Simulation summary

| Formula | Symmetry | Functional | Cell length a [Å] | c-axis lattice parameter [Å] | Crystal density [g cm⁻³] | Nearest-neighbor distance averaged over all atoms [Å] | Shortest In–X distance (X in the first shell) [Å] | Largest In–ligand distance in the first coordination shell [Å] |
|---|---|---|---|---|---|---|---|---|
| Cu9In2Ge | P4/mmm | r2SCAN meta-GGA | 3.769 | 11.25 | 9.082 | 2.617 | 2.666 | 2.717 |